DFT results

According to r²SCAN, Ba2AuO2I (R-3m) has a Hill-averaged shear modulus GH of 14.22 GPa, a polycrystalline Young's modulus (Hill) of 38.35 GPa, an elastic constant C11 of 66.84 GPa, an elastic constant C12 of 36.59 GPa and an elastic constant C13 of 26.97 GPa.